First-principles data

[GGA-PBEsol] W3Pt in Pm-3n: electronic DOS in a window of about ±0.2 eV centered on the Fermi energy = 0.897 states/eV per atom, Voigt–Reuss–Hill shear modulus = 112.4 GPa, Young's modulus (Voigt–Reuss–Hill average) = 302.2 GPa, elastic tensor component C11 = 622.4 GPa, elastic tensor component C12 = 174.4 GPa, elastic tensor component C44 = 68.07 GPa
[r²SCAN] NbCrPt6 in P4/mmm: electronic DOS in a window of about ±0.2 eV centered on the Fermi energy = 0.680 states/eV per atom, spin polarisation of the electronic states near the Fermi level = 44.64 %, maximum site-projected spin moment = 3.557 μB
[r²SCAN] RuIrCu2Al2 in Fmm2: electronic DOS in a window of about ±0.2 eV centered on the Fermi energy = 0.464 states/eV per atom
[HSE] TmCuGe in P63mc, uniaxial strain ε = +1.2% along [11-20]: electronic DOS in a window of about ±0.2 eV centered on the Fermi energy = 0.137 states/eV per atom, spin polarisation of the electronic states near the Fermi level = 12.06 %, maximum site-projected spin moment = 2.007 μB
[r2SCAN+rVV10] Ti2CoZn in P4/mmm: electronic DOS in a window of about ±0.2 eV centered on the Fermi energy = 0.860 states/eV per atom, avg. Fermi velocity vF = 2.692 10⁵ m/s
[DFT-LDA] GaB3N3As in P3m1: electronic DOS in a window of about ±0.2 eV centered on the Fermi energy = 0.111 states/eV per atom
[BEEF-vdW] Mo5Ru2 in C2/m: electronic DOS in a window of about ±0.2 eV centered on the Fermi energy = 0.940 states/eV per atom
[TPSS] α-NbPd3: electronic DOS in a window of about ±0.2 eV centered on the Fermi energy = 0.474 states/eV per atom, avg. Fermi velocity vF = 4.535 10⁵ m/s
[r2SCAN+rVV10] Cr6WSi in Pm-3: electronic DOS in a window of about ±0.2 eV centered on the Fermi energy = 0.881 states/eV per atom
[GGA-PBEsol] CoRh4Ni2Cu in P4mm, on the lattice of CoPt4Ni2Cu: electronic DOS in a window of about ±0.2 eV centered on the Fermi energy = 1.602 states/eV per atom, spin polarisation of the electronic states near the Fermi level = 1.90 %, Voigt–Reuss–Hill shear modulus = 83.93 GPa, Young's modulus (Voigt–Reuss–Hill average) = 216.3 GPa, elastic tensor component C11 = 281.3 GPa, elastic tensor component C12 = 89.32 GPa
[SCAN] InGa3PBi3 in Pmm2: electronic DOS in a window of about ±0.2 eV centered on the Fermi energy = 0.123 states/eV per atom
[BEEF-vdW] BaCuAg2In in I4mm, uniaxial strain ε = -3% along [001]: electronic DOS in a window of about ±0.2 eV centered on the Fermi energy = 0.424 states/eV per atom
[rSCAN] Heusler LuNi2Sn: electronic DOS in a window of about ±0.2 eV centered on the Fermi energy = 0.609 states/eV per atom, avg. Fermi velocity vF = 4.091 10⁵ m/s
[HSE] CaRuCuSi2 in I-4m2, -1.5% biaxial strain in the (001) plane, other dimensions held: electronic DOS in a window of about ±0.2 eV centered on the Fermi energy = 0.441 states/eV per atom
[GGA-PBEsol] MnNi6Zn in P-6m2, uniaxial strain ε = -2.4% along [1-100]: electronic DOS in a window of about ±0.2 eV centered on the Fermi energy = 1.066 states/eV per atom, spin polarisation of the electronic states near the Fermi level = -28.86 %, maximum site-projected spin moment = 3.001 μB, axial stress under uniaxial loading (tensile positive) = -5.805 GPa
[BEEF-vdW] Hf5Sb4 in I4/m, in the unit cell of Hf5Bi4: electronic DOS in a window of about ±0.2 eV centered on the Fermi energy = 1.016 states/eV per atom
[DFT-LDA] Fe6Al2O in Fm-3m, 120-degree spin ordering: electronic DOS in a window of about ±0.2 eV centered on the Fermi energy = 1.507 states/eV per atom, maximum site-projected spin moment = 0.764 μB
[LDA+SOC] Au5Sn4Bi in P3m1: electronic DOS in a window of about ±0.2 eV centered on the Fermi energy = 0.354 states/eV per atom
[GGA-PBEsol] β-NiAl: electronic DOS in a window of about ±0.2 eV centered on the Fermi energy = 0.409 states/eV per atom, avg. Fermi velocity vF = 7.426 10⁵ m/s
[SOGGA] Nb4Li3 in P6/mmm: electronic DOS in a window of about ±0.2 eV centered on the Fermi energy = 1.027 states/eV per atom
[r²SCAN] LaIrCu in Imma: electronic DOS in a window of about ±0.2 eV centered on the Fermi energy = 0.461 states/eV per atom
[r2SCAN+rVV10] Pt3S2Se2Te2 in P3m1, uniaxial [11-20] strain of +3%, laterally clamped (remark: doubtful: the k-mesh, or the interpolation on it, may be too coarse): electronic DOS in a window of about ±0.2 eV centered on the Fermi energy = 0.232 states/eV per atom
[rev-vdW-DF2] VPd2 in Immm, +1% biaxial strain in the (010) plane: electronic DOS in a window of about ±0.2 eV centered on the Fermi energy = 0.851 states/eV per atom, avg. Fermi velocity vF = 3.887 10⁵ m/s
[optPBE-vdW] VCu in P4/mmm: electronic DOS in a window of about ±0.2 eV centered on the Fermi energy = 1.250 states/eV per atom, avg. Fermi velocity vF = 3.655 10⁵ m/s
[GGA-PBEsol] LaFeCuAl5 in Imm2, shear strain of +4.5% between the [001] and [010] directions: electronic DOS in a window of about ±0.2 eV centered on the Fermi energy = 0.504 states/eV per atom, ΔE vs. the undeformed cell = 5.538 meV/atom, shear stress τ = 2.308 GPa
[r²SCAN] OsAl2B2 in P4/mbm: electronic DOS in a window of about ±0.2 eV centered on the Fermi energy = 0.223 states/eV per atom, Voigt–Reuss–Hill shear modulus = 133.3 GPa, Young's modulus (Voigt–Reuss–Hill average) = 337.4 GPa, elastic tensor component C11 = 564.3 GPa, elastic tensor component C12 = 121.7 GPa, elastic tensor component C13 = 93.98 GPa
[PBEsol+SOC] MnNi3Al2 in P4/mmm: electronic DOS in a window of about ±0.2 eV centered on the Fermi energy = 0.558 states/eV per atom, maximum site-projected spin moment = 3.415 μB, largest orbital moment magnitude on any atom = 0.023 μB
[rVV10] LaIBr in P21/m: electronic DOS in a window of about ±0.2 eV centered on the Fermi energy = 0.754 states/eV per atom
[DFT-LDA] ZrAl3-type Pd3In, uniaxial strain ε = +0.5% along [001] (remark: doubtful: the average over energy may be far from the value at the Fermi level itself, and can even change the other way): electronic DOS in a window of about ±0.2 eV centered on the Fermi energy = 0.519 states/eV per atom
[GGA-PBEsol] YPt2Ge2 in P4/nmm, at a pressure of 3 GPa: electronic DOS in a window of about ±0.2 eV centered on the Fermi energy = 0.520 states/eV per atom
[SG4] Zr4C2AsO in R-3m: electronic DOS in a window of about ±0.2 eV centered on the Fermi energy = 0.405 states/eV per atom
[GGA-PBEsol] TiNbMoAl2 in P-1, uniaxial strain ε = +2% along [001]: electronic DOS in a window of about ±0.2 eV centered on the Fermi energy = 0.773 states/eV per atom, ΔE vs. the undeformed cell = 2.573 meV/atom, axial stress under uniaxial loading (tensile positive) = 2.667 GPa